First-principles data

α-Ga2O3 (R-3c) with Si on 3.12% of the Ga sites (1.3×10²¹ cm⁻³), periodic array of neutral dopants, at the undoped r2SCAN lattice, no spin-orbit coupling by TASK on r2SCAN geometries (remark: not checked against measurements) -> electron Fermi energy (E_F − E_c) with the donors replaced by host atoms and their electrons compensated by jellium 1.214 eV
anatase TiO2 (I41/amd) with F on 3.12% of the O sites (1.8×10²¹ cm⁻³), periodic array of neutral dopants, at the undoped r2SCAN lattice, no spin-orbit coupling by TASK on r2SCAN geometries (remark: not checked against measurements) -> electron Fermi energy referenced to the conduction band edge 0.422 eV